DFT results

Crystal	Space group	Functional	Bulk modulus B$_{0}$ [GPa]
NiGaP	F-43m	r²SCAN	135
Hf3MoAl2	P-3m1	MACE-MPA-0 (machine-learned potential)	157
ordered Cd$_{0.2}$Hg$_{0.6}$Zn$_{0.2}$S$_{0.2}$Te$_{0.8}$	Cm	MACE-MPA-0 (machine-learned potential)	37
Au$_{2}$Cs$_{2}$Se$_{4}$Th	C2/m	PET-MAD-S 1.6 (machine-learned potential)	21
Cs$_{2}$SbTe$_{4}$Y	P2/m	PET-OMat-S (machine-learned potential)	25
Au$_{2}$BaO$_{2}$	I4$_{1}$/amd	PBEsol	70
Cu$_{4}$S$_{3}$TeTi	Cm	PBEsol	82
CdMg3Te4	Pmm2	PET-OMat-S (machine-learned potential)	34